According to GLLB-SC, HfPtS2Se2 in P3m1 (+2% uniaxial strain along [1-100]) (remark: doubtful: the result may have an error that comes from the set-up or the analysis) has an electron band mass of 0.56 m_e.
At the DFT (PBE) level, Hf2SeSCl4 in P4/mmm shows an electron band mass of 0.58 m_e.
At the rSCAN level, AlIn2GaAs4 in P-42m (+1.6% uniaxial strain along [001], other dimensions held) shows an electron band mass of 0.04 m_e.
At the DFT (PBE) level, Sc2AlN3 in R3 shows an electron band mass of 0.77 m_e.
According to r²SCAN+rVV10, ScInSi2O7 in C2/m has an electron band mass of 0.49 m_e.
At the DFT (PBE) level, yavapaiite-type BaGeP2O8 (-1% uniaxial strain along [100]) shows an electron band mass of 0.65 m_e.
At the DFT (LDA) level, SnZnO2 in P4mm (remark: doubtful) shows an electron band mass of 0.34 m_e.
At the vdW-DF-cx level, PbGe2Te3 in Immm shows an electron band mass of 0.10 m_e.